Computed values

1. Ba$_{2}$RuNbO$_{6}$ (I4$_{1}$/amd, no. 141): r²SCAN maximum atomic magnetic moment μ$_{max}$ 0.60 μB, J$_{s}$ 0.09 T, absolute value of the spin polarization at E$_{F}$ 100 %, min(E$_{non}$-FM) − E$_{FM}$ 7 meV per magnetic atom
2. BaFe$_{2}$GeSe$_{6}$ (C2/c, no. 15): r²SCAN maximum atomic magnetic moment μ$_{max}$ 3.47 μB, J$_{s}$ 0.00 T, min(E$_{non}$-FM) − E$_{FM}$ -186 meV per magnetic atom
3. Ti$_{4}$Mn$_{4}$N (R-3m, no. 166): r²SCAN maximum atomic magnetic moment μ$_{max}$ 2.99 μB, J$_{s}$ 0.12 T, absolute value of the spin polarization at E$_{F}$ 43 %
4. GeIrF8 (C2/c): r2SCAN+rVV10 (remark: the magnetic order is undecided) maximum atomic magnetic moment μ$_{max}$ 0.44 μB, J$_{s}$ 0.00 T, min(E$_{non}$-FM) − E$_{FM}$ -1 meV per magnetic atom